DFT results

crystal	symmetry	system	method	mean Fermi velocity [×10⁵ m/s]
lutetium palladium telluride Lu₇Pd₂Te₂	Imm2	r²SCAN meta-GGA geometry, axes labelled b, c, a from longest to shortest	DFT (r2SCAN)	2.70